Formula, Space group, System, Method, Result
La2GaAlN4, I-4, (1 0 1) surface, DFT-r2SCAN, E_surf 1.15 J m⁻²
KGd(CO3)2, C2/c, -, DFT-r2SCAN, V/N 13.6 A^3/atom
Ni6Pb3As5, P-3m1, "(0001) surface, no spin", DFT-r2SCAN, E_surf 0.19 J m⁻²
NbOF3, Imm2, -, r²SCAN+rVV10, net spin moment 0.00 μB per atom
AgAu2Al3O6, C2/m, -, DFT-r2SCAN, crystal density 8.47 g/cm³; energy above the convex hull of competing phases 3 meV/atom; crystal binding energy relative to isolated atoms 5.26 eV per atom
SrLaAsS, R3m, -, r²SCAN+rVV10, crystal density 4.83 g/cm³; energy above the convex hull of competing phases 75 meV/atom; crystal binding energy relative to isolated atoms 5.16 eV per atom
Na3C7H2, P321, -, r²SCAN+rVV10, V/N 10.6 A^3/atom
Li2ZnSiSe4, I-42m, -, r²SCAN+rVV10, shear modulus 19 GPa; Young modulus 50 GPa